DFT results

PBEsol gives AgAl2Se4 (P-42m, No. 111) a compression modulus of 39 GPa.
PET-OMat-S (machine-learned potential) predicts that Pb5MgSe6 (C2/m) has a compression modulus of 46 GPa.
r2SCAN gives HfTa2Fe3 (P4/mmm, No. 123) (lattice parameters set to NbTa2Fe3 values) a compression modulus of 206 GPa.
r2SCAN predicts that Sr2Pd3ZnGe4 (P-4m2, No. 115) has a compression modulus of 87 GPa.
r2SCAN gives CrIrGa (P3m1, No. 156) a compression modulus of 183 GPa.
PET-OMat-S (machine-learned potential) predicts that TiSiC2 (P63mc) has a compression modulus of 173 GPa.
PBEsol predicts that Pd7Cu (Fmmm, No. 69) has a compression modulus of 200 GPa.
MACE-MPA-0 (machine-learned potential) predicts that IrCo2NiGa4 (R-3m, No. 166) has a compression modulus of 181 GPa.
PET-OMat-S (machine-learned potential) gives Rb2NaFeBr6 (Fm-3m, No. 225) (lattice parameters set to Cs2NaFeBr6 values) a compression modulus of 16 GPa.
PBEsol gives BaPdGa (P2_1/c, No. 14) a compression modulus of 32 GPa.
PET-OMAD-S (machine-learned potential) predicts that InAlAsSb (Pmc2_1, No. 26) has a compression modulus of 52 GPa.
MACE-MPA-0 (machine-learned potential) gives Sr4CuAuBi2 (P4/mmm, No. 123) a compression modulus of 27 GPa.
SevenNet-l3i5 (machine-learned potential) predicts that ScPdGa (P6_3/mmc, No. 194) has a compression modulus of 110 GPa.
r2SCAN gives NbAg (P4/nmm, No. 129) a compression modulus of 138 GPa.
PBEsol gives KAuH3 (I4/mmm, No. 139) a compression modulus of 22 GPa.
PET-MAD-S 1.6 (machine-learned potential) gives InTlF6 (P3, No. 143) (remark: doubtful: it relaxed to a cell whose proportions differ from the given one's by over 8%) a compression modulus of 28 GPa.
PBEsol gives BaRu2GeP (I4mm) a compression modulus of 80 GPa.
rVV10 predicts that Ti2SSeTe2 (R3m, No. 160) has a compression modulus of 37 GPa.
HSE06 gives Al5PtCo2 (I4/mmm, No. 139) a compression modulus of 158 GPa.
PBEsol predicts that Ag2HgSiS3Se (Cm) has a compression modulus of 58 GPa.
PET-OMat-S (machine-learned potential) predicts that Hf4ScGaN2 (P-6m2) has a compression modulus of 130 GPa.
MACE-MPA-0 (machine-learned potential) gives SnC2Si13 (P-42m) a compression modulus of 76 GPa.
PET-OMat-S (machine-learned potential) gives Ba2Fe13O22 (Cmce) a compression modulus of 140 GPa.
PBEsol gives BaSr3Pd (I4mm) a compression modulus of 16 GPa.
r2SCAN gives CsZnCoH6 (P312) a compression modulus of 39 GPa.
PET-OMat-S (machine-learned potential) gives PbGe7SeTe7 (Cm) a compression modulus of 30 GPa.
HSE06 gives TiCoNiCu (Pmmm, No. 47) a compression modulus of 200 GPa.
PET-OMAD-S (machine-learned potential) predicts that La2Li3AlSn4 (P-4m2) has a compression modulus of 50 GPa.
r2SCAN gives ZrFeSi (P4/nmm, No. 129) (lattice parameters set to LuFeSi values) a compression modulus of 104 GPa.
PET-OMat-S (machine-learned potential) predicts that WTiTa2O8 (Cm, No. 8) has a compression modulus of 158 GPa.
r2SCAN+rVV10 predicts that NbTe3 (Cmcm, No. 63) has a compression modulus of 44 GPa.
PBEsol gives TaW2B4 (Immm, No. 71) a compression modulus of 346 GPa.